Simulation summary

Q: What does r2SCAN give for Pd4LaSr3 in P4/mmm?
A: The formation energy from the elements is -0.63 eV/atom.